Relaxed structures from a DFT study of a Ge dangling bond (backed by two Ge and one O) near the interface of HfO2 on Ge(001)

They can include metastable forms and reference structures, such as a clean host or a free molecule. Learned potentials proposed many of the starting structures, and made any amorphous part.

A reaction's end (Ge88H5Hf37O87, net moment 1 μB), relaxed in r2SCAN:
217
Lattice="11.3521 0 0 0 11.3521 0 -0.0988 -0.4446 27.7928" pbc="T T T"
Ge 0.428 2.401 0.47
Ge 8.163 5.514 0.515
Ge 5.849 7.959 0.507
Ge 10.624 9.262 0.474
Ge 2.77 0.016 0.623
Ge 8.367 0.328 0.633
Ge 5.136 3.257 0.684
Ge 3.328 5.027 0.669
H 1.121 8.571 1.248
Ge 9.82 7.036 1.635
Ge 7.003 9.866 1.74
Ge 1.482 4.084 1.932
Ge 4.232 1.397 1.973
Ge 10.058 1.387 1.991
Ge 4.246 6.886 2.002
Ge 6.984 4.078 2.057
Ge 1.563 9.843 2.079
Ge 11.318 5.623 3.136
Ge 8.463 8.433 3.213
Ge 5.648 11.237 3.284
Ge 8.568 2.76 3.381
Ge 11.328 11.194 3.42
Ge 2.789 2.692 3.461
Ge 5.689 5.578 3.482
Ge 2.953 8.393 3.456
Ge 7.115 1.277 4.715
Ge 9.952 4.257 4.735
Ge 1.388 6.962 4.688
Ge 4.238 4.131 4.82
Ge 7.108 7.062 4.781
Ge 9.868 9.771 4.75
Ge 4.316 9.87 4.837
Ge 1.399 1.278 4.854
Ge -0.015 8.376 6.135
Ge 5.703 2.705 6.159
Ge -0.019 2.775 6.185
Ge 2.799 5.571 6.159
Ge 8.531 5.644 6.184
Ge 5.713 8.446 6.24
Ge 2.851 11.246 6.247
Ge 8.5 11.237 6.165
Ge 4.298 1.329 7.627
Ge 9.899 1.333 7.58
Ge 1.425 4.178 7.614
Ge 7.099 4.168 7.559
Ge 4.215 7.004 7.572
Ge 9.951 7.017 7.633
Ge 1.39 9.796 7.578
Ge 7.13 9.857 7.649
Ge -0.021 -0.111 8.972
Ge 5.703 -0.09 9.049
Ge 2.869 2.768 9.014
Ge 8.513 2.779 9.006
Ge 0.006 5.587 9.035
Ge 5.645 5.575 8.965
Ge 2.796 8.395 9.012
Ge 8.562 8.463 9.058
Ge 1.41 1.319 10.34
Ge 7.08 7.005 10.347
Ge 7.119 1.361 10.44
Ge 9.966 4.157 10.445
Ge 4.231 9.821 10.386
Ge 4.254 4.202 10.469
Ge 1.371 7.025 10.488
Ge 9.969 9.881 10.52
Ge 2.803 -0.085 11.748
Ge 0.043 2.681 11.828
Ge 8.527 5.648 11.765
Ge 5.646 8.383 11.764
Ge 8.585 0.027 11.901
Ge 5.695 2.759 11.856
Ge 2.753 5.573 11.885
Ge 0.016 8.461 11.995
Ge 7.059 9.912 13.089
Ge 4.158 1.353 13.169
Ge 7.282 4.095 13.185
Ge 4.205 6.987 13.228
Ge 1.332 4.151 13.311
Ge 9.899 6.986 13.35
Ge 1.481 9.954 13.349
Ge 10.045 1.359 13.43
Ge 5.882 5.654 14.328
Ge 5.517 -0.167 14.454
Ge 8.2 8.347 14.543
Ge 9.136 3.295 14.644
Ge 10.825 5.098 14.554
Ge 3.21 8.767 14.587
Ge 2.628 2.551 14.671
O 6.76 7.231 14.736
Ge 0.26 0.117 14.925
O 4.414 9.996 15.256
O 1.471 1.379 15.532
H 6.321 0.526 15.567
O 5.811 5.216 16.042
H 11.277 5.365 15.981
O 3.589 2.846 16.08
O 2.576 8.459 16.16
O 3.015 5.627 16.284
O 8.065 8.79 16.259
O 8.764 3 16.357
O 10.852 10.86 16.368
O 8.451 5.919 16.684
Hf 6.582 7.111 16.891
O 0.017 7.976 17.076
O 4.921 8.014 17.238
O 4.316 0.548 17.373
Hf 1.89 6.914 17.374
O 8.109 0.516 17.474
O 5.807 3.015 17.477
Hf 7.522 4.179 17.51
Hf 4.014 4.402 17.481
O 2.081 10.677 17.45
Hf 4.004 9.774 17.58
Hf 2.434 1.325 17.726
O 0.299 5.677 17.817
Hf 6.208 1.091 17.959
O 2.196 3.35 18.044
Hf 0.287 9.782 18.024
O 6.136 10.269 18.04
Hf 8.174 9.87 18.106
Hf 9.854 6.787 18.173
O 5.903 5.608 18.387
Hf 9.717 1.599 18.5
O 7.653 7.706 18.53
O 0.483 1.204 18.59
O 2.861 5.685 18.819
O 2.076 8.386 18.781
O 10.475 3.53 18.884
O 9.864 8.712 18.909
O 8.02 2.701 18.985
O 8.385 5.229 19.008
O 9.849 10.984 18.972
Hf 0.916 4.329 19.219
O 4.024 9.945 19.599
O 2.856 1.14 19.752
O 4.263 3.724 19.793
O 5.765 0.922 19.87
O 10.358 6.233 20.044
Hf 6.856 6.427 19.958
O 0.733 10.214 19.98
O 7.717 10.149 20.093
Hf 9.162 3.968 20.49
O 5.973 8.131 20.531
Hf 0.925 0.898 20.648
O 10.045 1.728 20.666
Hf 2.463 9.094 20.693
Hf 5.764 10.213 20.67
Hf 4.427 2.069 20.846
O 1.238 2.917 20.771
Hf 3.452 5.407 20.781
O 1.35 5.464 20.938
Hf 9.543 10.107 20.901
O 3.376 7.333 21.279
O 7.917 5.398 21.358
O 5.41 5.743 21.446
O 9.393 8.316 21.786
O 10.544 4.4 21.893
Hf 10.949 6.638 21.913
O 0.859 8.32 21.997
O 2.032 10.863 21.978
O 10.873 -0.185 22.131
O 8.156 2.99 22.106
O 4.159 9.507 22.061
O 5.486 0.246 22.277
O 8.384 -0.023 22.36
O 5.378 3.114 22.435
Hf 5.137 7.705 22.404
O 3.266 1.708 22.456
O 3.103 4.346 22.472
Hf 1.058 3.947 22.554
Hf 6.795 4.456 22.74
O 6.72 9.153 22.737
Hf 9.576 1.644 22.765
O 0.287 2.074 23.227
Hf 3.683 -0.153 23.307
Hf 0.677 9.878 23.29
O 9.579 6.357 23.443
O 6.729 6.624 23.398
O 0.83 5.814 23.489
Hf 8.348 8.054 23.634
Hf 6.857 -0.28 23.82
Hf 3.885 3.149 23.933
O 10.338 9.014 24.128
O 4.525 7.408 24.338
O 2.444 9.815 24.277
O 9.529 3.228 24.476
O 6.522 1.598 24.648
O 1.87 3.669 24.593
O 9.02 0.765 24.73
O 7.351 4.433 24.712
O 5.009 10.354 24.662
O 4.866 4.667 24.791
O 0.241 -0.102 24.893
O 3.055 1.351 24.883
O 7.987 9.687 24.913
Hf 1.084 1.748 25.096
Hf 9.366 5.236 25.103
Hf 6.046 6.232 25.316
Hf 1.483 5.746 25.422
O 8.103 6.873 25.478
Hf 9.823 10.372 25.468
Hf 8.032 2.399 25.621
Hf 3.687 8.857 25.563
O 2.044 7.615 25.824
O 11.041 5.65 26.116
H 0.758 8.385 26.37
O -0.066 2.424 26.629
O 5.203 7.756 26.65
O -0.054 8.936 26.663
O 8.597 4.135 26.922
O 2.687 4.974 26.874
H 5.442 2.44 27.042
O 7.881 1.128 27.268
O 3.456 9.927 27.251
O 9.319 10.072 27.462
O 1.507 0.707 27.64
O 6.655 6.029 27.637

A reaction's end (Ge88H5Hf37O87, net moment 1 μB), relaxed in HSE06:
217
Lattice="11.3521 0 0 0 11.3521 0 -0.0988 -0.4446 27.7928" pbc="T T T"
Ge 0.445 2.504 0.505
Ge 8.164 5.55 0.523
Ge 5.908 8.008 0.5
Ge 2.693 0.057 0.619
Ge 8.642 0.215 0.621
Ge 5.121 3.26 0.71
Ge 3.336 5.048 0.727
Ge 10.777 9.063 0.661
Ge 9.844 7.004 1.719
Ge 7.127 9.856 1.719
Ge 4.22 1.38 1.972
Ge 1.514 4.105 2.02
Ge 4.247 6.951 1.969
Ge 1.31 9.938 1.99
Ge 10.09 1.489 2.053
Ge 6.958 4.135 2.062
Ge 11.266 5.553 3.205
Ge 8.496 8.431 3.248
Ge 5.673 11.216 3.227
Ge 2.777 8.435 3.281
Ge 8.523 2.806 3.399
Ge 0.007 -0.032 3.502
Ge 2.815 2.679 3.497
Ge 5.666 5.637 3.486
Ge 7.094 1.274 4.696
Ge 1.353 6.966 4.66
Ge 4.237 9.845 4.714
Ge 4.242 4.158 4.824
Ge 9.937 4.226 4.812
Ge 7.105 7.085 4.803
Ge 9.884 9.825 4.752
Ge 1.407 1.339 4.939
Ge 2.778 5.594 6.141
Ge 11.327 8.39 6.124
Ge 5.697 2.709 6.15
Ge 8.507 5.646 6.209
Ge 5.645 8.457 6.193
Ge 2.858 11.232 6.229
Ge 8.479 11.247 6.166
Ge 11.311 2.777 6.266
Ge 4.29 1.326 7.615
Ge 9.885 1.309 7.613
Ge 1.416 4.206 7.626
Ge 7.088 4.159 7.566
Ge 4.197 7.005 7.565
Ge 9.937 7.033 7.631
Ge 1.391 9.79 7.572
Ge 7.083 9.857 7.612
Ge -0.031 -0.14 8.98
Ge 5.69 -0.092 9.039
Ge 2.855 2.767 9.002
Ge 8.503 2.775 9.014
Ge -0.004 5.606 9.037
Ge 5.624 5.567 8.955
Ge 2.784 8.39 9.014
Ge 8.527 8.472 9.036
Ge 1.399 1.307 10.333
Ge 7.06 7 10.331
Ge 7.108 1.35 10.434
Ge 9.963 4.16 10.437
Ge 4.222 9.819 10.38
Ge 4.236 4.197 10.464
Ge 1.361 7.023 10.496
Ge 9.95 9.863 10.518
Ge 2.798 -0.094 11.748
Ge 8.528 5.66 11.744
Ge 0.029 2.669 11.816
Ge 5.679 2.748 11.835
Ge 5.622 8.368 11.757
Ge 8.575 0.019 11.891
Ge 2.738 5.561 11.889
Ge -0.002 8.447 11.99
Ge 7.284 4.082 13.129
Ge 7.045 9.896 13.063
Ge 4.157 1.35 13.169
Ge 4.191 6.967 13.24
Ge 1.319 4.127 13.307
Ge 1.482 9.917 13.335
Ge 10.04 1.339 13.421
Ge 9.89 6.984 13.353
Ge 5.902 5.632 14.297
Ge 5.498 -0.2 14.432
Ge 10.805 5.077 14.538
Ge 8.185 8.35 14.531
Ge 9.108 3.281 14.604
Ge 3.179 8.725 14.63
Ge 2.616 2.529 14.673
O 6.764 7.211 14.696
Ge 0.266 0.071 14.889
O 4.376 9.984 15.232
O 1.477 1.326 15.514
H 6.319 0.46 15.558
O 5.851 5.193 16.01
H 11.255 5.333 15.963
O 3.505 2.834 16.128
O 2.578 8.45 16.232
O 7.988 8.804 16.238
O 8.686 3.014 16.307
O 10.894 10.758 16.311
O 2.99 5.626 16.364
O 8.453 5.936 16.675
Hf 6.566 7.109 16.842
O 0 7.898 17.023
O 4.947 8.058 17.194
O 4.3 0.525 17.317
Hf 1.821 6.897 17.427
O 8.055 0.502 17.491
O 5.764 3.019 17.5
Hf 7.474 4.181 17.465
Hf 3.962 4.39 17.545
O 2.064 10.644 17.542
Hf 3.999 9.796 17.555
Hf 2.403 1.309 17.68
Hf 6.174 1.089 17.936
O 0.246 5.641 17.92
Hf 0.231 9.702 18.022
O 2.186 3.324 18.111
Hf 8.153 9.818 18.133
Hf 9.817 6.715 18.181
O 6.086 10.276 18.192
O 5.83 5.616 18.356
Hf 9.703 1.56 18.506
O 7.581 7.714 18.513
O 0.477 1.208 18.552
O 9.837 8.619 18.824
O 9.844 10.896 18.816
O 2.785 5.671 18.895
O 1.854 8.324 18.896
O 8.028 2.734 18.977
O 10.448 3.477 18.962
O 8.311 5.264 18.962
Hf 0.892 4.273 19.282
O 3.941 9.878 19.575
O 2.864 1.128 19.729
O 5.733 0.97 19.84
O 4.229 3.769 19.85
Hf 6.77 6.449 19.914
O 0.557 10.206 20.056
O 7.747 10.176 20.108
O 10.238 6.123 20.178
Hf 9.064 4.042 20.453
O 5.948 8.164 20.513
Hf 0.972 0.856 20.606
O 10.059 1.38 20.578
Hf 5.745 10.239 20.558
Hf 2.409 9.097 20.742
O 1.237 2.866 20.821
Hf 3.395 5.435 20.848
Hf 4.41 2.09 20.858
Hf 9.586 10.385 20.922
O 1.247 5.433 21.009
O 7.844 5.458 21.321
O 3.336 7.36 21.339
O 5.362 5.792 21.46
O 10.453 3.911 21.921
Hf 10.985 6.75 21.935
O 9.528 8.564 21.871
O 8.061 3.036 22.034
O 4.17 9.557 22.036
O 2.015 10.852 21.976
O 0.889 8.342 22.143
O 5.44 0.32 22.205
O 10.909 -0.093 22.329
O 8.375 0.149 22.297
O 5.344 3.162 22.45
Hf 5.158 7.774 22.395
O 3.227 1.753 22.457
O 3.052 4.381 22.53
Hf 1.027 3.877 22.607
Hf 9.673 1.866 22.727
Hf 6.763 4.52 22.727
O 6.746 9.243 22.71
Hf 3.654 -0.107 23.256
O 0.334 2.09 23.442
O 9.56 6.443 23.367
O 6.752 6.715 23.37
Hf 0.612 9.929 23.429
O 0.69 5.718 23.507
Hf 8.384 8.216 23.622
Hf 6.881 -0.13 23.682
Hf 3.911 3.187 23.955
O 4.587 7.517 24.338
O 2.452 9.896 24.32
O 9.499 3.388 24.434
O 10.296 9.135 24.353
O 9.111 0.97 24.558
O 5.023 10.455 24.621
O 6.579 1.681 24.671
O 1.914 3.689 24.67
O 7.345 4.554 24.695
O 4.854 4.751 24.784
O 3.133 1.399 24.892
O 7.938 9.882 24.878
O 0.249 -0.093 25.099
Hf 9.333 5.352 25.055
Hf 1.162 1.716 25.265
Hf 6.074 6.322 25.292
Hf 1.502 5.615 25.41
O 8.124 6.993 25.442
Hf 3.863 9.04 25.531
Hf 9.679 10.657 25.545
Hf 8.115 2.467 25.601
O 2.234 7.544 25.685
O 11.041 5.718 26.086
H 1.517 7.965 26.221
H 11.088 7.265 26.625
O 5.281 7.873 26.645
O -0.064 2.539 26.668
O 8.588 4.168 26.91
O 0.063 8.151 26.911
O 8.334 0.787 26.965
O 2.573 5.001 26.971
H 5.486 2.434 27.079
O 3.368 9.964 27.229
O 9.758 10.055 27.534
O 1.564 0.867 27.591
O 6.687 6.086 27.606

A reaction's end (Ge88H5Hf37O87, net moment 1 μB), relaxed in HSE06 under constraints:
217
Lattice="11.3521 0 0 0 11.3521 0 -0.0988 -0.4446 27.7928" pbc="T T T"
Ge 0.428 2.49 0.501
Ge 8.162 5.518 0.514
Ge 5.902 7.995 0.492
Ge 2.721 0.07 0.596
Ge 8.606 0.2 0.634
Ge 5.123 3.259 0.712
Ge 3.321 5.034 0.716
Ge 10.635 9.212 1
Ge 9.831 6.958 1.704
Ge 7.095 9.849 1.73
Ge 4.226 1.383 1.979
Ge 1.502 4.095 2.013
Ge 4.249 6.933 1.96
Ge 1.386 9.965 2.018
Ge 10.092 1.456 2.053
Ge 6.959 4.124 2.071
Ge 11.297 5.58 3.207
Ge 8.492 8.426 3.245
Ge 5.67 11.22 3.244
Ge 2.806 8.422 3.297
Ge 8.53 2.79 3.39
Ge 0.031 -0.026 3.523
Ge 2.811 2.681 3.499
Ge 5.667 5.633 3.486
Ge 7.098 1.277 4.705
Ge 1.366 6.982 4.679
Ge 9.888 9.824 4.748
Ge 4.24 9.854 4.73
Ge 4.243 4.157 4.822
Ge 9.924 4.244 4.783
Ge 7.096 7.086 4.809
Ge 1.414 1.357 4.958
Ge 2.788 5.596 6.146
Ge 11.327 8.399 6.133
Ge 5.697 2.713 6.154
Ge 8.505 5.652 6.206
Ge 5.645 8.465 6.201
Ge 2.86 11.241 6.242
Ge 8.486 11.249 6.165
Ge 11.313 2.813 6.252
Ge 4.296 1.332 7.623
Ge 9.885 1.332 7.599
Ge 1.417 4.22 7.631
Ge 7.089 4.164 7.568
Ge 4.197 7.015 7.571
Ge 9.939 7.034 7.631
Ge 1.391 9.798 7.578
Ge 7.087 9.867 7.614
Ge -0.028 -0.116 8.971
Ge 5.694 -0.087 9.045
Ge 2.854 2.772 9.002
Ge 8.503 2.783 9.016
Ge -0.001 5.616 9.043
Ge 5.628 5.577 8.956
Ge 2.783 8.397 9.02
Ge 8.529 8.479 9.031
Ge 1.403 1.315 10.337
Ge 7.064 7.012 10.329
Ge 7.11 1.356 10.435
Ge 9.967 4.165 10.438
Ge 4.224 9.825 10.384
Ge 4.235 4.206 10.458
Ge 1.361 7.033 10.502
Ge 9.95 9.877 10.505
Ge 8.532 5.672 11.738
Ge 2.799 -0.088 11.752
Ge 0.033 2.675 11.819
Ge 5.674 2.755 11.828
Ge 5.626 8.374 11.758
Ge 8.578 0.026 11.89
Ge 2.74 5.567 11.89
Ge -0.002 8.463 11.988
Ge 7.282 4.092 13.109
Ge 7.048 9.903 13.062
Ge 4.155 1.36 13.168
Ge 4.197 6.972 13.24
Ge 1.321 4.133 13.31
Ge 9.89 6.995 13.349
Ge 1.481 9.926 13.341
Ge 10.045 1.341 13.421
Ge 5.908 5.635 14.292
Ge 5.503 -0.186 14.428
Ge 10.801 5.083 14.532
Ge 8.186 8.356 14.531
Ge 9.101 3.289 14.581
Ge 3.185 8.73 14.625
Ge 2.612 2.532 14.68
O 6.77 7.213 14.687
Ge 0.265 0.075 14.902
O 4.377 9.997 15.218
O 1.472 1.333 15.514
H 6.324 0.471 15.553
O 5.864 5.188 16
H 11.25 5.33 15.96
O 3.514 2.831 16.123
O 2.591 8.444 16.222
O 7.989 8.806 16.234
O 8.658 3.016 16.27
O 10.891 10.763 16.322
O 3.004 5.617 16.355
O 8.463 5.933 16.663
Hf 6.573 7.106 16.84
O 0.021 7.887 17.003
O 4.959 8.066 17.171
O 4.314 0.533 17.328
Hf 1.83 6.888 17.416
O 8.074 0.489 17.492
O 5.762 3.017 17.496
Hf 7.471 4.174 17.456
Hf 3.964 4.379 17.547
Hf 4.014 9.802 17.546
O 2.074 10.639 17.521
Hf 2.411 1.298 17.702
O 0.256 5.625 17.898
Hf 6.195 1.093 17.954
Hf 0.243 9.688 18.026
O 2.186 3.317 18.107
Hf 8.162 9.81 18.139
Hf 9.827 6.696 18.163
O 6.093 10.279 18.184
O 5.833 5.614 18.345
Hf 9.711 1.539 18.519
O 7.581 7.707 18.509
O 0.479 1.196 18.563
O 9.841 8.605 18.775
O 10.445 3.467 18.948
O 2.789 5.66 18.887
O 1.859 8.311 18.885
O 9.847 10.882 18.856
O 8.018 2.713 18.955
O 8.314 5.249 18.952
Hf 0.888 4.264 19.28
O 3.943 9.87 19.562
O 2.867 1.117 19.74
O 5.733 0.965 19.85
O 4.234 3.753 19.851
Hf 6.776 6.438 19.911
O 0.601 10.202 20.038
O 7.733 10.182 20.112
O 10.246 6.117 20.155
Hf 9.065 4.022 20.449
O 5.957 8.158 20.507
Hf 0.973 0.847 20.624
O 10.036 1.399 20.589
Hf 5.731 10.235 20.559
Hf 2.413 9.091 20.734
O 1.236 2.862 20.818
Hf 3.399 5.425 20.84
Hf 4.412 2.082 20.879
O 1.249 5.431 21.002
Hf 9.55 10.396 20.956
O 7.848 5.437 21.311
O 3.339 7.349 21.332
O 5.366 5.78 21.448
O 9.513 8.558 21.844
O 10.454 3.931 21.911
Hf 10.986 6.739 21.919
O 8.064 3.023 22.037
O 4.173 9.545 22.023
O 2.019 10.84 21.979
O 0.883 8.334 22.122
O 5.434 0.308 22.212
O 10.922 -0.088 22.306
O 8.375 0.136 22.347
Hf 5.162 7.758 22.384
O 3.227 1.74 22.472
O 5.344 3.151 22.468
O 3.053 4.375 22.519
Hf 1.024 3.888 22.609
Hf 9.67 1.855 22.739
Hf 6.771 4.504 22.73
O 6.75 9.224 22.713
Hf 3.655 -0.131 23.279
O 0.34 2.082 23.416
O 9.557 6.448 23.35
O 6.764 6.693 23.352
Hf 0.616 9.921 23.41
O 0.682 5.725 23.505
Hf 8.384 8.213 23.611
Hf 6.829 -0.18 23.72
Hf 3.887 3.19 23.961
O 4.622 7.501 24.322
O 10.277 9.144 24.297
O 2.441 9.859 24.302
O 9.526 3.394 24.424
O 9.22 0.968 24.604
O 5.005 10.422 24.616
O 6.647 1.645 24.691
O 1.903 3.691 24.654
O 7.364 4.549 24.696
O 4.865 4.736 24.79
O 3.118 1.394 24.906
O 7.951 9.879 24.897
Hf 9.357 5.365 25.041
O 0.279 -0.118 25.098
Hf 1.148 1.726 25.241
Hf 6.087 6.31 25.274
Hf 1.511 5.685 25.419
O 8.132 6.995 25.434
Hf 3.755 8.917 25.543
Hf 8.175 2.445 25.606
Hf 9.713 10.618 25.561
O 2.269 7.49 25.716
O 11.024 5.807 26.087
H 11.052 7.49 26.443
H 1.072 8.158 26.458
O 5.273 7.837 26.644
O -0.093 2.511 26.668
O 0.107 8.353 26.682
O 8.611 4.15 26.916
O 8.358 0.767 26.981
O 2.544 4.915 26.962
H 5.488 2.422 27.087
O 3.375 9.951 27.23
O 1.563 0.867 27.605
O 6.711 6.084 27.619
O 9.698 9.974 27.574

A reaction's end (Ge88H5Hf37O87, net moment 1 μB), relaxed in HSE06:
217
Lattice="11.3521 0 0 0 11.3521 0 -0.0988 -0.4446 27.7928" pbc="T T T"
Ge 0.414 2.415 0.51
Ge 5.809 7.992 0.535
Ge 10.565 9.292 0.49
Ge 3.294 5.076 0.625
Ge 8.116 5.56 0.581
Ge 2.741 0.021 0.662
Ge 8.352 0.35 0.684
Ge 5.104 3.301 0.69
H 1.034 8.63 1.298
Ge 9.791 7.058 1.683
Ge 6.99 9.884 1.761
Ge 1.474 4.118 1.927
Ge 4.222 1.421 1.968
Ge 10.045 1.409 2.028
Ge 4.216 6.899 2.017
Ge 6.949 4.096 2.089
Ge 1.556 9.863 2.138
Ge 11.308 5.639 3.148
Ge 8.446 8.462 3.241
Ge 5.635 11.263 3.29
Ge 8.548 2.783 3.4
Ge 11.317 11.214 3.445
Ge 2.785 2.721 3.455
Ge 5.66 5.597 3.501
Ge 2.939 8.397 3.481
Ge 7.104 1.292 4.723
Ge 9.941 4.276 4.744
Ge 1.374 6.97 4.704
Ge 4.225 4.141 4.834
Ge 7.094 7.077 4.792
Ge 9.861 9.79 4.768
Ge 4.31 9.887 4.84
Ge 1.397 1.304 4.855
Ge 11.329 8.387 6.144
Ge 2.847 -0.087 6.246
Ge 8.495 -0.095 6.17
Ge 5.696 2.718 6.165
Ge 11.328 2.793 6.184
Ge 2.788 5.58 6.166
Ge 8.524 5.662 6.191
Ge 5.707 8.465 6.244
Ge 4.297 1.339 7.63
Ge 9.9 1.348 7.578
Ge 1.418 4.187 7.616
Ge 7.099 4.178 7.56
Ge 4.215 7.012 7.565
Ge 9.95 7.026 7.643
Ge 1.392 9.807 7.574
Ge 7.135 9.869 7.643
Ge -0.022 -0.104 8.961
Ge 5.714 -0.083 9.037
Ge 2.865 2.779 9.007
Ge 8.522 2.794 9.002
Ge 0.01 5.593 9.039
Ge 5.648 5.588 8.959
Ge 2.8 8.399 9.001
Ge 8.563 8.477 9.053
Ge 1.411 1.321 10.325
Ge 7.089 7.014 10.338
Ge 7.135 1.363 10.424
Ge 9.974 4.164 10.449
Ge 4.255 9.814 10.358
Ge 4.252 4.215 10.454
Ge 1.387 7.025 10.483
Ge 9.98 9.881 10.511
Ge 2.83 -0.093 11.695
Ge 0.053 2.678 11.823
Ge 5.698 2.765 11.812
Ge 8.546 5.676 11.756
Ge 5.652 8.381 11.758
Ge 8.6 0.028 11.886
Ge 2.772 5.583 11.892
Ge 0.035 8.459 11.978
Ge 4.172 1.347 13.111
Ge 7.269 4.111 13.122
Ge 7.069 9.911 13.065
Ge 4.221 6.999 13.247
Ge 1.344 4.151 13.304
Ge 1.524 9.951 13.291
Ge 10.052 1.351 13.422
Ge 9.925 7.004 13.357
Ge 5.914 5.669 14.327
Ge 5.528 -0.159 14.414
Ge 10.811 5.071 14.537
Ge 8.225 8.374 14.535
Ge 2.649 2.533 14.619
Ge 9.091 3.294 14.572
Ge 3.2 8.763 14.61
O 6.854 7.188 14.724
Ge 0.322 0.092 14.853
O 4.411 10.017 15.221
H 6.321 0.553 15.517
O 1.501 1.361 15.475
O 3.634 2.723 16.027
O 5.872 5.239 16.038
H 11.266 5.264 15.972
O 3.074 5.444 16.122
O 8.639 3.035 16.241
O 2.594 8.386 16.18
O 8.046 8.802 16.238
O 11.076 10.633 16.253
O 8.552 5.915 16.734
Hf 6.711 7.122 16.895
O 0.205 7.628 16.855
O 5.04 8.029 17.162
Hf 2.023 6.66 17.306
O 2.279 10.67 17.35
O 4.447 0.628 17.431
O 5.889 3.007 17.399
Hf 4.175 4.336 17.387
Hf 4.234 9.821 17.523
O 8.3 0.48 17.555
Hf 2.564 1.299 17.621
Hf 7.597 4.188 17.552
Hf 0.624 9.448 17.745
O 6.242 10.339 17.853
Hf 6.364 1.125 18.028
O 2.365 3.314 18.019
O 0.428 5.493 17.978
Hf 10.026 6.748 18.093
Hf 8.299 9.84 18.157
O 10.037 8.813 18.288
O 6.072 5.593 18.376
O 0.468 1.394 18.568
O 7.726 7.742 18.583
Hf 9.694 1.511 18.732
O 3.295 5.741 18.653
O 2.073 8.175 18.731
O 10.28 3.488 18.909
O 7.889 2.628 18.986
O 8.48 5.226 19.103
Hf 0.848 3.875 19.156
O 9.803 11.001 19.453
O 4.079 9.825 19.555
O 2.876 1.093 19.709
O 0.96 10.171 19.675
O 4.364 3.627 19.771
O 5.78 0.827 19.903
Hf 6.934 6.439 19.983
O 10.401 6.736 20.024
O 7.607 10.082 20.097
Hf 0.991 0.686 20.529
Hf 9.025 3.89 20.59
O 1.438 5.168 20.64
Hf 3.478 5.331 20.625
O 5.969 8.084 20.615
Hf 2.45 8.987 20.602
O 9.782 1.864 20.834
Hf 4.438 2 20.842
Hf 5.702 10.155 20.76
O 1.064 2.69 20.859
O 3.311 7.229 21.285
Hf 9.226 10.29 21.253
O 7.857 5.39 21.443
O 5.384 5.705 21.46
O 10.516 4.578 21.736
Hf 10.788 6.764 21.922
O 0.807 8.346 21.945
O 9.263 8.388 21.89
O 2.023 10.776 21.91
O 10.898 -0.149 22.086
O 4.108 9.442 22.061
O 5.416 0.214 22.338
O 8.071 3.07 22.301
O 3.219 1.651 22.424
O 5.355 3.047 22.436
O 3.057 4.259 22.353
Hf 5.04 7.624 22.407
Hf 1.021 3.992 22.454
O 8.276 0.117 22.565
Hf 6.656 4.494 22.836
O 6.676 9.193 22.799
Hf 9.517 1.794 22.937
Hf 3.595 -0.178 23.297
O 0.162 2.236 23.336
Hf 0.641 9.878 23.251
O 0.827 5.868 23.374
O 6.662 6.66 23.449
O 9.499 6.413 23.519
Hf 8.251 8.09 23.735
Hf 3.816 3.141 23.85
Hf 6.694 -0.288 23.957
O 10.297 9.088 24.124
O 2.384 9.796 24.264
O 4.459 7.422 24.375
O 9.443 3.326 24.549
O 1.86 3.726 24.542
O 4.87 4.704 24.561
O 4.904 10.371 24.716
O 3 1.373 24.847
O 6.53 1.588 24.767
O 7.274 4.493 24.84
O 0.256 -0.063 24.86
O 9.114 0.886 24.904
O 7.97 9.778 24.974
Hf 1.042 1.81 25.1
Hf 9.279 5.293 25.171
Hf 1.452 5.761 25.343
Hf 5.98 6.246 25.351
O 8.005 6.944 25.543
Hf 9.845 10.438 25.496
Hf 3.594 8.845 25.595
Hf 8.001 2.438 25.744
O 1.959 7.631 25.816
O 11.031 5.657 26.061
H 0.693 8.396 26.383
O -0.049 2.453 26.672
O 5.134 7.766 26.687
O 11.249 8.958 26.685
O 2.712 5.039 26.813
H 5.42 2.496 27.047
O 8.593 4.187 27.006
O 3.381 9.923 27.274
O 7.813 1.187 27.387
O 9.311 10.139 27.48
O 1.458 0.694 27.713
O 6.614 6.062 27.688
